r²SCAN+rVV10 gives a-HfSiOx (Hf:Si = 66:34) (remark: a learned potential made the glass) a density (d) of 6.834 g cm⁻³, a Young's modulus E of 106 GPa, a mean cation coordination number of 5.41, an avg. bond length of 1.981 angstrom and a formation energy per atom of -3.43 eV atom⁻¹.
r²SCAN+rVV10 predicts that a-Ta0.61Si0.39Ox (remark: a learned potential made the glass) has a density (d) of 5.426 g cm⁻³, a Young's modulus E of 77.9 GPa, a mean cation coordination number of 4.87, an avg. bond length of 1.834 angstrom and a formation energy per atom of -2.99 eV atom⁻¹.
r²SCAN+rVV10 predicts that amorphous As26Ag23Se51 (remark: a learned potential made the glass) has a density (d) of 5.671 g cm⁻³, a Young's modulus E of 27.3 GPa, a mean coordination number (MCN) of 3.59, an avg. bond length of 2.601 angstrom and a formation energy per atom of -0.0464 eV atom⁻¹.
r²SCAN+rVV10 gives a-Si0.56La0.3Mg0.08K0.06Ox (remark: a learned potential made the glass) a density (d) of 3.814 g cm⁻³, a Young's modulus E of 70.6 GPa, a mean cation coordination number of 5.19, an avg. bond length of 2.129 angstrom and a formation energy per atom of -3.22 eV atom⁻¹.
r2SCAN gives cobalt-zirconium metallic glass (80 at.% Co and 20 at.% Zr) (remark: a learned potential made the glass) a density (d) of 8.307 g cm⁻³, an avg. bond length of 2.655 angstrom and a formation energy per atom of -0.0304 eV atom⁻¹.
r2SCAN predicts that Fe–Ta–B metallic glass (66 at.% Fe, 10 at.% Ta and 24 at.% B) (remark: a learned potential made the glass) has a density (d) of 8.764 g cm⁻³, a mean coordination number (MCN) of 11.9, an avg. bond length of 2.492 angstrom and a formation energy per atom of 0.00404 eV atom⁻¹.
r²SCAN+rVV10 predicts that a-Sb–Te–S (40 at.% Sb, 24 at.% Te and 36 at.% S) (remark: a learned potential made the glass) has a density (d) of 4.884 g cm⁻³, a Young's modulus E of 19.1 GPa, a mean coordination number (MCN) of 2.53, an avg. bond length of 2.659 angstrom and a formation energy per atom of -0.128 eV atom⁻¹.
r²SCAN+rVV10 gives a-Ge–Te–Se (34 at.% Ge, 49 at.% Te and 17 at.% Se) (remark: a learned potential made the glass) a density (d) of 5.108 g cm⁻³, a Young's modulus E of 21.2 GPa, a mean coordination number (MCN) of 2.68, an avg. bond length of 2.588 angstrom and a formation energy per atom of -0.00472 eV atom⁻¹.
r²SCAN+rVV10 gives a-Al0.41Ti0.21B0.2Si0.18Ox (remark: a learned potential made the glass) a density (d) of 2.859 g cm⁻³, a Young's modulus E of 89.7 GPa, a mean cation coordination number of 4.26, an avg. bond length of 1.735 angstrom and a formation energy per atom of -3.02 eV atom⁻¹.
r²SCAN+rVV10 predicts that amorphous silicon germanium oxide (Ge/(Si+Ge) = 0.21) (remark: a learned potential made the glass) has a density (d) of 2.509 g cm⁻³, a Young's modulus E of 59.2 GPa, a mean cation coordination number of 4.01, an avg. bond length of 1.647 angstrom and a formation energy per atom of -2.70 eV atom⁻¹.
r2SCAN predicts that Fe–Co–B–P metallic glass (64 at.% Fe, 18 at.% Co, 10 at.% B and 8 at.% P) (remark: a learned potential made the glass) has a density (d) of 7.486 g cm⁻³, a mean coordination number (MCN) of 12.2, an avg. bond length of 2.504 angstrom and a formation energy per atom of -0.0275 eV atom⁻¹.
r²SCAN+rVV10 gives a-Hf-Al-Zr-La-O-N (cation ratio Hf:Al:Zr:La = 42:29:20:9, N/(N+O) = 0.13) (remark: a learned potential made the glass) a density (d) of 6.821 g cm⁻³, a Young's modulus E of 129 GPa, a mean cation coordination number of 5.71, an avg. bond length of 2.094 angstrom and a formation energy per atom of -3.29 eV atom⁻¹.
r²SCAN+rVV10 gives a-Hf0.5Al0.37Ta0.13Ox (remark: a learned potential made the glass) a density (d) of 7.518 g cm⁻³, a Young's modulus E of 142 GPa, a mean cation coordination number of 5.75, an avg. bond length of 2.002 angstrom and a formation energy per atom of -3.45 eV atom⁻¹.
r²SCAN+rVV10 gives a-Ta0.45Ti0.37Hf0.18Ox (remark: a learned potential made the glass) a density (d) of 6.689 g cm⁻³, a Young's modulus E of 98.8 GPa, a mean cation coordination number of 5.67, an avg. bond length of 1.978 angstrom and a formation energy per atom of -3.23 eV atom⁻¹.
r2SCAN predicts that Fe–Co–Ga–Hf metallic glass (55 at.% Fe, 23 at.% Co, 11 at.% Ga and 11 at.% Hf) (remark: a learned potential made the glass) has a density (d) of 9.118 g cm⁻³, a mean coordination number (MCN) of 12.4, an avg. bond length of 2.643 angstrom and a formation energy per atom of -0.0212 eV atom⁻¹.
r²SCAN+rVV10 predicts that a-Al-Si-B-O-N (cation ratio Al:Si:B = 80:15:5, N/(N+O) = 0.08) (remark: a learned potential made the glass) has a density (d) of 3.075 g cm⁻³, a Young's modulus E of 154 GPa, a mean cation coordination number of 4.40, an avg. bond length of 1.782 angstrom and a formation energy per atom of -2.97 eV atom⁻¹.
r²SCAN+rVV10 predicts that a-In0.35Sn0.35Mg0.3Ox (remark: a learned potential made the glass) has a density (d) of 5.935 g cm⁻³, a Young's modulus E of 123 GPa, a mean cation coordination number of 5.58, an avg. bond length of 2.097 angstrom and a formation energy per atom of -2.05 eV atom⁻¹.
r²SCAN+rVV10 predicts that a-SiSrOx (Si:Sr = 81:19) (remark: a learned potential made the glass) has a density (d) of 2.789 g cm⁻³, a Young's modulus E of 64.6 GPa, a mean cation coordination number of 4.50, an avg. bond length of 1.904 angstrom and a formation energy per atom of -3.05 eV atom⁻¹.
r²SCAN+rVV10 predicts that amorphous Ge47Ag5Te48 (remark: a learned potential made the glass) has a density (d) of 5.650 g cm⁻³, a Young's modulus E of 30.2 GPa, a mean coordination number (MCN) of 3.21, an avg. bond length of 2.708 angstrom and a formation energy per atom of 0.0702 eV atom⁻¹.
r²SCAN+rVV10 predicts that a-Sn0.33In0.26Al0.24Ga0.17Ox (remark: a learned potential made the glass) has a density (d) of 5.839 g cm⁻³, a Young's modulus E of 129 GPa, a mean cation coordination number of 5.34, an avg. bond length of 2.013 angstrom and a formation energy per atom of -2.14 eV atom⁻¹.
r2SCAN gives amorphous Ni79Mo14B7 (remark: a learned potential made the glass) a density (d) of 9.151 g cm⁻³, a mean coordination number (MCN) of 12.2, an avg. bond length of 2.484 angstrom and a formation energy per atom of 0.0708 eV atom⁻¹.
r²SCAN+rVV10 gives a-Si-B-O-N (cation ratio Si:B = 66:34, N/(N+O) = 0.13) (remark: a learned potential made the glass) a density (d) of 2.148 g cm⁻³, a Young's modulus E of 65.0 GPa, a mean cation coordination number of 3.65, an avg. bond length of 1.570 angstrom and a formation energy per atom of -2.55 eV atom⁻¹.
r²SCAN+rVV10 predicts that amorphous B55Ca45 oxide (remark: a learned potential made the glass) has a density (d) of 2.700 g cm⁻³, a Young's modulus E of 68.5 GPa, a mean cation coordination number of 4.73, an avg. bond length of 2.027 angstrom and a formation energy per atom of -2.97 eV atom⁻¹.
r²SCAN+rVV10 gives a-Ge–Si–Se–S (45 at.% Ge, 8 at.% Si, 28 at.% Se and 19 at.% S) (remark: a learned potential made the glass) a density (d) of 4.162 g cm⁻³, a Young's modulus E of 34.6 GPa, a mean coordination number (MCN) of 3.05, an avg. bond length of 2.419 angstrom and a formation energy per atom of -0.174 eV atom⁻¹.
r2SCAN gives Mo–W–Zr metallic glass (52 at.% Mo, 34 at.% W and 14 at.% Zr) (remark: a learned potential made the glass) a density (d) of 12.12 g cm⁻³, a mean coordination number (MCN) of 12.8, an avg. bond length of 2.931 angstrom and a formation energy per atom of 0.312 eV atom⁻¹.
r2SCAN gives Fe–Ta–P metallic glass (69 at.% Fe, 11 at.% Ta and 20 at.% P) (remark: a learned potential made the glass) a density (d) of 8.628 g cm⁻³, a mean coordination number (MCN) of 12.3, an avg. bond length of 2.610 angstrom and a formation energy per atom of -0.140 eV atom⁻¹.
r²SCAN+rVV10 predicts that amorphous In75Zn25 oxide (remark: a learned potential made the glass) has a density (d) of 6.611 g cm⁻³, a Young's modulus E of 106 GPa, a mean cation coordination number of 5.25, an avg. bond length of 2.126 angstrom and a formation energy per atom of -1.72 eV atom⁻¹.
r²SCAN+rVV10 predicts that a-Zn0.53Ge0.25Ga0.13Sn0.09Ox (remark: a learned potential made the glass) has a density (d) of 5.240 g cm⁻³, a Young's modulus E of 87.7 GPa, a mean cation coordination number of 4.45, an avg. bond length of 1.930 angstrom and a formation energy per atom of -1.70 eV atom⁻¹.
r²SCAN+rVV10 predicts that amorphous zinc tin oxide (Zn0.78Sn0.22O1.22) (remark: a learned potential made the glass) has a density (d) of 6.001 g cm⁻³, a Young's modulus E of 106 GPa, a mean cation coordination number of 4.65, an avg. bond length of 2.015 angstrom and a formation energy per atom of -1.63 eV atom⁻¹.
r²SCAN+rVV10 gives amorphous Si52Y28B20 oxynitride with 48% N (remark: a learned potential made the glass) a density (d) of 3.468 g cm⁻³, a Young's modulus E of 116 GPa, a mean cation coordination number of 4.42, an avg. bond length of 1.929 angstrom and a formation energy per atom of -2.21 eV atom⁻¹.
r²SCAN+rVV10 gives amorphous Sb33Ge31Se36 (remark: a learned potential made the glass) a density (d) of 5.306 g cm⁻³, a Young's modulus E of 32.2 GPa, a mean coordination number (MCN) of 2.97, an avg. bond length of 2.614 angstrom and a formation energy per atom of -0.0395 eV atom⁻¹.
r2SCAN gives Co–Ni–B–P metallic glass (40 at.% Co, 30 at.% Ni, 17 at.% B and 13 at.% P) (remark: a learned potential made the glass) a density (d) of 7.887 g cm⁻³, a mean coordination number (MCN) of 11.6, an avg. bond length of 2.386 angstrom and a formation energy per atom of -0.149 eV atom⁻¹.